Computed values

Task: estimate the DFT-r2SCAN result for Sn at the Σ3 (112)[1-10] symmetric tilt grain boundary in fcc Ir (substituting on the most compressed Ir site, one solute atom per 0.72 nm²) (remark: this method missed its lab check).
Answer: energy change on moving the solute from a substitutional site in bulk Ir to the segregation site 0.21 eV